Simulation summary

## perovskite CaTiO3 with 5 Hf for Ti in 8 formula units, one quasi-random cell, stress-free, space group P1, pseudocubic axes a ≤ b ≤ c, single domain at 0 K and fixed strain
PBEsol results
remark: the same calculation in r2SCAN+rVV10 missed its lab check; the cell is polar, so this may be a frozen ferroelectric's response; r2SCAN+rVV10 overestimates undoped CaTiO3's permittivity
smallest principal value of the zero-frequency dielectric tensor: 32.6
intermediate principal static relative permittivity: 40.2
highest principal value of the static permittivity tensor: 46.3

## H-loss channel forming Si2H5⁻ in DEA to gaseous Si2H6
PBE0-D3(BJ)//ωB97X-D3(BJ) results
remark: not checked against measurements
thermochemical threshold at 0 K: 1.84 eV

## methylated a-SiO2 representing SiOCH, with surface densities of 2.8 nm⁻² for Si-CH3 and 1.4 nm⁻² for OH, acetone adsorbed, slab cell with a surface area of 1.45 nm²
r2SCAN+rVV10 results
remark: not checked against measurements; one patch of a glass that a learned potential made; the slab may have a lower form
ΔE_ads for the molecularly adsorbed state (negative = stable): -0.83 eV

## β-Si3N4(0001) surface with OH and NH densities of 6.0 and 6.0 nm⁻², respectively, reaction O-H* + HfCl4 → O-HfCl3* + HCl, lateral cell area 1.50 nm², under 10 Pa of gas
transition-state theory on rev-vdW-DF2//r2SCAN+rVV10 results
remark: this method missed its lab check on sticking probabilities; a lower path may exist; includes a surface proton's move; the slab has a lower form
Arrhenius parameter Ea for the rate constant from the adsorbed state at 250 °C: 1.50 eV
lg(k/s⁻¹) for the reaction starting from the adsorbed state, 250 °C: -2.1

## Ba-In compound BaIn2 in Imma, r2SCAN-optimized geometry with lattice parameters a < b < c
r2SCAN with spin–orbit coupling results
Sharvin conductance per unit area through the (001) plane: 0.103 ×10¹⁵ S/m²
Sharvin conductance per unit area through the (100) plane: 0.144 ×10¹⁵ S/m²
Sharvin conductance per unit area through the (010) plane: 0.0927 ×10¹⁵ S/m²
Sharvin conductance per unit area through the (110) plane: 0.137 ×10¹⁵ S/m²
Sharvin conductance per unit area through the (101) plane: 0.140 ×10¹⁵ S/m²
Sharvin conductance per unit area through the (011) plane: 0.104 ×10¹⁵ S/m²

## a-HfO2 slab with 6.7 surface OH per nm², reaction HfCpCl3 → Hf(C5H5)Cl2* + Cl* (HfCpCl3 = trichloro(cyclopentadienyl)hafnium), lateral cell area 1.19 nm², under 10 Pa of gas
transition-state theory on r2SCAN+rVV10 results
remark: this method missed its lab check on sticking probabilities; one patch of a glass that a learned potential made; the product can fall back, so it assumes a further step that takes 1 s
common logarithm of the net per-site reaction rate in s⁻¹ at 150 °C, competition from other reactions ignored: -3.4
common logarithm of the net per-site reaction rate in s⁻¹ at 250 °C, competition from other reactions ignored: -2.8
common logarithm of the net per-site reaction rate in s⁻¹ at 350 °C, competition from other reactions ignored: -2.4
common logarithm of the net per-site reaction rate in s⁻¹ at 450 °C, competition from other reactions ignored: -2.2

## amorphous InGaZnO_x (In/Ga/Zn molar ratio 2/1/1), Ga atom (bonded to 5 O at 1.90 to 2.00 Å), quenched structure 6, no defects
HSE06 on r2SCAN geometries results
remark: such values missed their lab check; a learned potential made the glass
gallium-71 quadrupolar coupling C_Q: 17.5 MHz

## S substituting for Ni at the Σ5 (310)[001] symmetric tilt grain boundary in fluorite NiSi2, solute replacing Ni at 1.0 Å from the GB plane, coverage of 1 atom per 0.92 nm²
r²SCAN results
remark: not checked against measurements; the solute relaxes over 1 Å off that site
energy change on moving the solute from a substitutional site in bulk NiSi2 to the segregation site: -1.84 eV

## fluorinated wurtzite ZnO(10-10), with 11.9 F per nm², ligand transfer F* + SiCl4 → Cl* + SiFCl3, which hands Cl to a top Zn atom (originally bonded to 4 F and 1 O; already with 1 Cl in place of as many F), 1.34 nm² cell
transition-state theory on ωB97M-V//r2SCAN+rVV10 results
remark: r2SCAN+rVV10 missed its lab check on barriers; the surface is metastable, as it has a lower form
log10(rate/s⁻¹) per free site, from the gas at 1 Torr and 150 °C: -0.1
log10(rate/s⁻¹) per free site, from the gas at 1 Torr and 250 °C: 0.1
log10(rate/s⁻¹) per free site, from the gas at 1 Torr and 350 °C: 0.3
log10 k (k in s⁻¹) at 150 °C, starting from the adsorbed state: 5.1
log10 k (k in s⁻¹) at 250 °C, starting from the adsorbed state: 6.4
log10 k (k in s⁻¹) at 350 °C, starting from the adsorbed state: 7.2

## Mo(NMe2)4 adsorbed on W(110), with half a layer of O in threefold hollows (2×1), undissociated, 0.88 molecules/nm²
r2SCAN+rVV10 results
remark: not checked against measurements
adsorption energy, defined as E(adsorbate/surface) − E(surface) − E(free adsorbate): -2.50 eV

## the gas-phase dissociative ionization e⁻ + PH2(NHtBu) → PH2 + NHtBu⁺ (rearranged) + 2 e⁻
ωB97M-V//ωB97X-D3(BJ) results
remark: not checked against measurements
thermochemical threshold at 0 K: 8.01 eV

## amorphous InGaZnO_x (In/Ga/Zn molar ratio 10/1/1), Ga atom (with a share of the trapped electrons; neighbours O at 1.82, 1.89 and 1.89 Å; nearest metal In at 3.05 Å; 1.81 Å from the defect) at an O vacancy (charge 0; the missing O was bonded to 2 In and 1 Ga; nearest metals Ga at 1.8 Å, In at 2.1 Å, In at 2.6 Å, In at 3.1 Å and In at 3.2 Å)
r²SCAN results
remark: not checked against measurements; a learned potential made the glass; it may ionize in a larger cell; with the core hole its sign may differ
Ga 1s BE shift (initial state only) vs. mean Ga BE of the defect-free film: 0.13 eV
initial-state Ga 1s core-level binding energy shift relative to the same atom in the defect-free structure: 0.28 eV

## alpha-Al2O3 in R-3c, Rh on Al's site, net spin 1 μB at charge -3 and 0 μB at charge -4
HISS results
remark: one charge is never the lowest (negative U); an unsure charge correction; such values missed their lab check
vertical photoionization energy for electron emission from charge state -4: 2.97 eV
vertical optical emission energy, defect to valence band, charge -4 before capture: 6.47 eV

## (3-aminopropyl)triethoxysilane adsorbed on Mo(110), with half a layer of O in threefold hollows (2×1), undissociated, 0.55 molecules/nm²
r2SCAN+rVV10 results
shortest bond from adsorbate N to surface Mo: 2.29 Å
maximum adsorption-induced C–N bond length change: 0.026 Å
maximum adsorption-induced N–H bond length change: 0.016 Å
largest adsorption-induced change in C-C bond length: 0.012 Å

## La-Au-Bi compound LaAuBi2 in P4/nmm, after r2SCAN structural relaxation
LAK + Boltzmann transport with a constant mean free path results
remark: the same calculation in r2SCAN missed its lab check; without dispersion, so weakly bound layers or chains may lie too far apart; may not be converged; so anisotropic that a polycrystal's value can lie far from the mean
apparent carrier concentration from the magnitude of the mean Hall coefficient at 295 K: 5.65 ×10²² cm⁻³
μH(295 K) per nm of mean free path: 0.504 cm2/V·s

## low-density amorphous structure of InGaZnO4 at 4.75 grams per cubic centimetre, O atom (neighbours Ga at 1.82 Å (which has 4 O), Zn at 1.95 Å (4 O), In at 2.08 Å (5 O)), pristine structure from quench run 4, 1 eV line broadening, absolute energy scale set by the measured peak of ZnO
r2SCAN with half a core hole results
remark: such values missed their lab check; a learned potential made the glass
onset energy of the oxygen K-edge NEXAFS spectrum at the 0.25 Mb level: 531.96 eV
O K-edge absorption centroid position in the 528–548 eV window: 539.05 eV
photon energy of the 1st of 4 absorption maxima at the oxygen K edge: 534.1 eV
photon energy of O K-edge absorption peak 2 of 4: 535.8 eV
O K-edge XAS peak energy E_peak (3rd of 4): 539.3 eV
4th peak energy in O K-XANES (of 4 peaks): 541.1 eV